## gas-phase silyl-transfer TS leading from the reactants SiH2I2 and SiHCl3 to the products SiHI2SiCl3 and H2, singlet path
ωB97X-D3(BJ) results
forming H–H bond length: 0.97 angstrom
Mayer bond-order index for the developing H-H bond: 0.40